Calculated properties

cadmium mercury zinc telluride (CdHg₂ZnTe₄) [Pmm2] by PBEsol+D3(BJ) (remark: doubtful: it includes the strain energy of another functional's geometry) → formation energy per atom -0.16 eV atom⁻¹
hafnium zirconium titanium oxide (HfZrTi₂O₈) [Pmm2] by r²SCAN (remark: doubtful: it includes the strain energy of another functional's geometry) → formation energy per atom -3.51 eV atom⁻¹
HfVS4 [P21/c] by GGA-PBE (remark: doubtful: it includes the strain energy of another functional's geometry) → formation energy per atom -1.10 eV atom⁻¹
tantalum niobium oxide (TaNbO₅) [P2/m] by MACE-MPA-0 (machine-learned potential) → formation energy per atom -2.81 eV atom⁻¹
magnesium copper oxide (Mg₄CuO₅) [I4/mmm] by SevenNet-l3i5 (machine-learned potential) → formation energy per atom -2.24 eV atom⁻¹
cobalt cadmium oxide (Co₅CdO₈) [F-43m] by PBE+U → formation energy per atom -1.35 eV atom⁻¹
Sn₂Si₆C₇Ge [P3m1] by optB88-vdW (remark: doubtful: it includes the strain energy of another functional's geometry) → formation energy per atom 0.27 eV atom⁻¹
Nb₂Si₃C₅ [R3m] by revPBE → formation energy per atom 0.05 eV atom⁻¹